Computed values

Q: What does LDA give for TlInSe [C2/m] (+0.5% biaxial strain in the (001) plane)?
A: The density of states within about 0.2 eV of the Fermi level is 0.234 states/eV per atom.

Task: estimate the WC result for AuAg2SnBi [P3m1].
Answer: density of states within about 0.2 eV of the Fermi level 0.460 states/eV per atom

Q: What does WC give for TiPt2Al [P4/mmm]?
A: The density of states within about 0.2 eV of the Fermi level is 0.714 states/eV per atom and the mean Fermi velocity is 3.539 10⁵ m/s.

Task: estimate the MGGAC result for CoNi2Cu5 [C2/m, #12].
Answer: density of states within about 0.2 eV of the Fermi level 0.584 states/eV per atom, spin polarisation near the Fermi level -43.06 % and largest spin moment on one atom 1.931 μB

Task: estimate the HSE06 result for LaIrSi2 [Cmcm, #63].
Answer: density of states within about 0.2 eV of the Fermi level 0.399 states/eV per atom

Q: What does HSE06 give for IrSb2 [Fm-3m]?
A: The density of states within about 0.2 eV of the Fermi level is 0.397 states/eV per atom and the mean Fermi velocity is 8.109 10⁵ m/s.

Q: What does r²SCAN give for NbCo2NiSi5 [P3m1, #156] (+1.5% [1-100] uniaxial strain)?
A: The density of states within about 0.2 eV of the Fermi level is 0.213 states/eV per atom, the energy relative to the unstrained cell is 2.064 meV/atom and the uniaxial stress, positive in tension is 3.422 GPa.

Q: What does HSE06 give for UAs [Pm-3m]?
A: The density of states within about 0.2 eV of the Fermi level is 0.499 states/eV per atom, the spin polarisation near the Fermi level is 84.94 % and the largest spin moment on one atom is 2.539 μB.
In experiments on UAs (NaCl type, Fm-3m), the ordered moment is 1.92 μB (for U, type I phase, just above the 63 K moment-jump transition, neutron diffraction).

Q: What does GAM give for Hf5C4N [Immm, #71]?
A: The density of states within about 0.2 eV of the Fermi level is 0.152 states/eV per atom.

Task: estimate the LDA result for SrIr2O6 [P-31m].
Answer: density of states within about 0.2 eV of the Fermi level 0.859 states/eV per atom, spin polarisation near the Fermi level 22.21 % and largest spin moment on one atom 0.427 μB

Q: What does r²SCAN give for HfFeNi6 [P4/mmm, #123]?
A: The density of states within about 0.2 eV of the Fermi level is 0.530 states/eV per atom, the spin polarisation near the Fermi level is -64.50 % and the largest spin moment on one atom is 3.269 μB.

Q: What does PBEsol give for a two-dimensional crystal of NaC12?
A: The density of states within about 0.2 eV of the Fermi level is 0.200 states/eV per atom.

Task: estimate the r2SCAN-L result for IrNiGe2Si2 [R-3m, #166].
Answer: density of states within about 0.2 eV of the Fermi level 0.303 states/eV per atom

Task: estimate the r2SCAN+SOC result for Ta2W3Mo2 [R-3m].
Answer: density of states within about 0.2 eV of the Fermi level 0.375 states/eV per atom

Q: What does LDA give for CaZn2As2 [P4/nmm, #129] (remark: doubtful)?
A: The density of states within about 0.2 eV of the Fermi level is 0.254 states/eV per atom.

Q: What does OFR2 give for C15 TaCo2 [Fd-3m]?
A: The density of states within about 0.2 eV of the Fermi level is 1.300 states/eV per atom, the spin polarisation near the Fermi level is -25.38 % and the largest spin moment on one atom is 0.360 μB.